Calculated properties

transition-state theory on r2SCAN+rVV10 predicts that tricarbonyl(trimethylenemethane)ruthenium adsorbed on a full inhibitor layer of butylphosphonic acid (bound by BuPO3H2 + OH* → PC4H10O3* + H2O; 3.4 per nm²), less one molecule per cell, on amorphous SiO2 with 4.1×10¹⁴ OH/cm² (1.45 nm² cell, gas at 10 Pa) (remark: not checked against measurements; one patch of a glass that a learned potential made; the slab has a lower form; with estimated vibrations) has a log10 of the equilibrium fractional coverage by the intact molecule, ignoring reactions (250 °C) of -7.7.
transition-state theory on r2SCAN+rVV10 predicts that MoOCl4 adsorbed on a full inhibitor layer of trimethoxy(propyl)silane (bound by Si(nPr)(OMe)3 → SiC5H13O2* + CH2O* + ½ H2; 2.0 per nm²) on clean (110) surface of tungsten (1.48 nm² cell, gas at 10 Pa) (remark: not checked against measurements; each molecule is taken to wait as the bound ion; the adsorbed precursor is ionized, so this holds only at about one per cell; with estimated vibrations) has a log10 of the equilibrium fractional coverage by the intact molecule, ignoring reactions (400 °C) of 0.0.
transition-state theory on rev-vdW-DF2//r2SCAN+rVV10 predicts that tetrakis(dimethylamido)hafnium adsorbed on a full inhibitor layer of acetylacetone (enol) (bound by Hacac + OH* → C5H7O2* + H2O; 3.6 per nm²) on amorphous Al2O3 with 7.2×10¹⁴ OH/cm² (1.11 nm² cell, gas at 10 Pa) (remark: not checked against measurements; one patch of a glass that a learned potential made; the slab has a lower form; with estimated vibrations) has a log10 of the equilibrium fractional coverage by the intact molecule, ignoring reactions (250 °C) of -13.8.
transition-state theory on rev-vdW-DF2//r2SCAN+rVV10 gives ethanol adsorbed on amorphous Si3N4 with 4.3 NH2 and 4.3 NH per nm² (1.16 nm² cell, gas at 10 Pa) (remark: not checked against measurements; one patch of a glass that a learned potential made; the slab has a lower form) a log10 of the equilibrium fractional coverage by the intact molecule, ignoring reactions (250 °C) of -5.2.
transition-state theory on rev-vdW-DF2//r2SCAN+rVV10 gives tris(dimethylamino)silane adsorbed on a full inhibitor layer of aniline (bound by aniline → C6H6N* + ½ H2; 1.9 per nm²) on clean (0001) surface of ruthenium (1.57 nm² cell, gas at 10 Pa) (remark: not checked against measurements; with estimated vibrations) a log10 of the equilibrium fractional coverage by the intact molecule, ignoring reactions (250 °C) of -7.5.
transition-state theory on optB88-vdW//r2SCAN+rVV10 gives bis(ethylbenzene)molybdenum adsorbed on a full inhibitor layer of butanal (bound by butanal → C4H7O* + ½ H2; 5.9 per nm²), less one molecule per cell, on clean (110) surface of molybdenum (1.54 nm² cell, gas at 10 Pa) (remark: not checked against measurements; with estimated vibrations) a log10 of the equilibrium fractional coverage by the intact molecule, ignoring reactions (250 °C) of -7.0.
transition-state theory on rev-vdW-DF2//r2SCAN+rVV10 gives MoO2Cl2 adsorbed on a full inhibitor layer of butanethiol (bound by BuSH → C4H9S* + H*; 0.8 per nm²) on HfO2 (amorphous, bare surface) (1.19 nm² cell, gas at 10 Pa) (remark: not checked against measurements; one patch of a glass that a learned potential made; with estimated vibrations) a log10 of the equilibrium fractional coverage by the intact molecule, ignoring reactions (400 °C) of -0.1.